According to r²SCAN+D3(BJ), a neutral vacant N site (site 4 of 8) in Y3Sc2In3N8 [Cm, monoclinic] (supercell size: 32 atoms, reference: pure elements) has a ΔEf of 2.95 eV.